Simulation summary

Formula; Space group; Case; Theory; Remark; Result
(101)-oriented CuAl2Se4 surface; I-42m, no. 121; 9.5 Å film; r2SCAN+SOC; doubtful: it includes the strain energy of another functional's geometry; surface energy 0.63 J/m²
Pb4Sn2SeTe5; P3m1, no. 156; -; HSE06; -; "calculated widest gap near the Fermi level 0.813 eV; calculated gap between filled and empty levels 0.813 eV"
antiperovskite Sr3GeO; Pnma, no. 62; Se atom occupying an O lattice site, 1 in 8; r2SCAN; -; "calculated widest gap near the Fermi level 0.925 eV; calculated gap between filled and empty levels 0.925 eV"
gamma-Nb4N3; I4/mmm, no. 139; Au atom occupying a Nb lattice site (5-fold site), 1 in 20; r2SCAN; -; density of states within about 0.4 eV of the Fermi level 0.401 states/eV per atom
In4AlPSb4; Imm2; (010) surface, 11.2 Å film; r2SCAN+SOC; doubtful: it includes the strain energy of another functional's geometry; surface energy 0.48 J/m²
Ge2SSe; -; neutral Ge-on-Se antisite defect in a sheet, 32-atom cell; LDA; doubtful; work function 4.60 eV
(100)-oriented KRh2As2 surface; I4/mmm, no. 139; 7.9 Å film; r2SCAN; -; "mean distance to the nearest neighbour 2.612 Å; distance between the film's outermost nuclei 6.518 Å; shortest distance between two atoms 2.333 Å"
NiRh2S4; I4_1/amd, no. 141; Co atom occupying a Ni lattice site, 1 in 4; MACE-MPA-0 (machine-learned potential); -; substitution energy 0.16 eV
Nb2FeGa3; P63/mmc; (10-10) surface, 4.4 Å film; PBEsol; -; "mean distance to the nearest neighbour 2.466 Å; distance between the film's outermost nuclei 2.947 Å; shortest distance between two atoms 2.445 Å"
Pd12Sn3Bi; P4/mmm, no. 123; neutral Sn-on-Pd antisite defect (site 4 of 5), 32-atom cell, from the pure elements; PBEsol; -; formation energy 1.11 eV
IrNiCu2Ag3; Cm; -; r2SCAN; -; formation energy 0.28 eV per atom
dicalcium stannate; Pbam, no. 55; Re atom occupying a Sn lattice site, 1 in 4; r2SCAN+D3(BJ); -; substitution energy 1.56 eV